## bcc Pb
EAM (force field) results
energy relative to the fcc structure: 15.64 meV/atom